Calculated properties

When tetragonal Cs2PdBr4Cl2 (I4/mmm, No. 139) is calculated with r2SCAN + SOC, the hole-band spin splitting is 0.00 meV, the spin-splitting coefficient αVB is 0.00 eV Å, the spin-orbit-induced spin splitting in the conduction band is 0.00 meV and the conduction band spin splitting parameter αc is 0.00 eV Å. We ran r²SCAN on ZrCoSn (P-62m) and found that its unscreened Drude plasma frequency ħω_p is 1.78 eV, its smallest principal Drude plasma energy ħω_p is 0.85 eV, its lowest plasmon energy is 16.47 eV, its αs (opaque sample) is 46 %, its visible light transmittance of a 10 nm film is 16 % and its spectral width of the hyperbolic regime is 0.04 eV. We ran r2SCAN shifted to the HSE06 gap on KNa4BiO5 (C2/m) and found that its nb(589 nm) is 1.93, its RI at 589 nm (vibration direction 8° from a) is 1.95 and its refractive index at 589 nm for light polarized nearly perpendicular to the ab plane is 1.98. When monoclinic Ca6Pt2N (P21/c, No. 14) is calculated with r²SCAN, the 5d orbital population per Pt atom (occupied states) is 9.6, the occupied Pt 5d band centre relative to EF is -2.85 eV, the 2p orbital population per N atom (occupied states) is 4.9 and the occupied N 2p band centre relative to EF is -2.33 eV. We ran r²SCAN on Cs2TcClF5 (I4mm) and found that its average volume per atom is 22.5 Å³/atom. We ran r²SCAN on tetragonal Ca2CuZn (P4/mmm, No. 123) and found that its unscreened Drude plasma frequency ħω_p is 6.09 eV, its smallest principal Drude plasma energy ħω_p is 5.88 eV, its lowest plasmon energy is 11.26 eV, its −ε1/ε2 at 633 nm is 0.58, its αs (opaque sample) is 30 % and its visible light transmittance of a 10 nm film is 50 %. When trigonal Cs2Sn2Ge2O7 (P-3m1, No. 164) is calculated with r2SCAN shifted to the HSE06 gap, the ordinary index no at 589 nm (E ⊥ c) is 1.99 and the refractive index along the c axis at 589 nm is 1.87. We ran r²SCAN on hexagonal BaAuGe (P63/mmc, No. 194) and found that its ε′(633 nm) is -2.6 and its imaginary relative permittivity (2nk) at 633 nm is 12.